C$_{7}$H$_{5}$CuN$_{4}$S in P2$_{1}$/c
functional: r²SCAN+rVV10
electrons per atom (filled shells, H 1s): 0.6
band centre from the valence band top (filled shells, H 1s): -7.34 eV
electrons per atom (filled shells, S 3p): 4.4
band centre from the valence band top (filled shells, S 3p): -3.77 eV

ScCo2RuB in P4/mmm
functional: DFT-r2SCAN
electrons per atom (filled shells, B 2p): 2.7
band centre from the Fermi level (filled shells, B 2p): -4.17 eV

Rb$_{2}$SbBr$_{5}$ in I4mm
functional: r²SCAN+rVV10
electrons per atom (filled shells, Rb 4p): 6.0
band centre from the valence band top (filled shells, Rb 4p): -9.83 eV
electrons per atom (filled shells, Sb 5s): 1.9
band centre from the valence band top (filled shells, Sb 5s): -7.63 eV
electrons per atom (filled shells, Sb 5p): 2.3
electrons per atom (filled shells, Br 4p): 5.5

Nb2V3Si in P63/mmc
functional: DFT-r2SCAN
electrons per atom (filled shells, Nb 4d): 4.3
band centre from the Fermi level (filled shells, Nb 4d): -1.77 eV
electrons per atom (filled shells, V 3d): 4.0
band centre from the Fermi level (filled shells, V 3d): -1.46 eV
electrons per atom (filled shells, Si 3p): 3.0
band centre from the Fermi level (filled shells, Si 3p): -3.54 eV

La3CuO in Pnma
functional: DFT-r2SCAN
electrons per atom (filled shells, La 5d): 2.1
band centre from the Fermi level (filled shells, La 5d): -1.61 eV
electrons per atom (filled shells, La 4f): 0.1
band centre from the Fermi level (filled shells, La 4f): -2.06 eV
electrons per atom (filled shells, Cu 3d): 9.6
band centre from the Fermi level (filled shells, Cu 3d): -3.25 eV

Y3Co8 in Im-3m
functional: DFT-r2SCAN
electrons per atom (filled shells, Y 4d): 2.3
band centre from the Fermi level (filled shells, Y 4d): -2.50 eV
electrons per atom (filled shells, Co 3d): 7.7
band centre from the Fermi level (filled shells, Co 3d): -2.75 eV

K$_{2}$LaP$_{2}$S$_{7}$ in P2$_{1}$/c
functional: r²SCAN+rVV10
electrons per atom (filled shells, K 3p): 6.0
band centre from the valence band top (filled shells, K 3p): -12.87 eV
electrons per atom (filled shells, La 5d): 1.7
electrons per atom (filled shells, La 4f): 0.2
band centre from the valence band top (filled shells, La 4f): -1.21 eV
electrons per atom (filled shells, P 3p): 2.9

NaCuI$_{2}$Br$_{6}$ in P$\bar{1}$
functional: r²SCAN+rVV10
electrons per atom (filled shells, Cu 3d): 9.4
band centre from the valence band top (filled shells, Cu 3d): -2.88 eV
electrons per atom (filled shells, I 5p): 4.8
band centre from the valence band top (filled shells, I 5p): -1.97 eV
electrons per atom (filled shells, Br 4p): 5.3
band centre from the valence band top (filled shells, Br 4p): -2.16 eV

CsI$_{5}$ in Cmcm
functional: r²SCAN+rVV10
electrons per atom (filled shells, Cs 5p): 6.0
band centre from the valence band top (filled shells, Cs 5p): -7.80 eV
electrons per atom (filled shells, I 5p): 5.1
band centre from the valence band top (filled shells, I 5p): -1.81 eV

TlCaGeBr5 in C2/c
functional: r²SCAN+rVV10
electrons per atom (filled shells, Tl 6s): 2.0
band centre from the valence band top (filled shells, Tl 6s): -3.59 eV
electrons per atom (filled shells, Tl 6p): 0.8
electrons per atom (filled shells, Ge 4s): 1.9
band centre from the valence band top (filled shells, Ge 4s): -6.00 eV
electrons per atom (filled shells, Ge 4p): 1.7

RbCuH2F8 in C2/m
functional: DFT-r2SCAN
electrons per atom (filled shells, F 2p): 5.5
band centre from the valence band top (filled shells, F 2p): -1.55 eV

Au$_{3}$GaAl$_{2}$ in P2$_{1}$/m
functional: DFT-r2SCAN
electrons per atom (filled shells, Al 3p): 2.2
band centre from the Fermi level (filled shells, Al 3p): -4.39 eV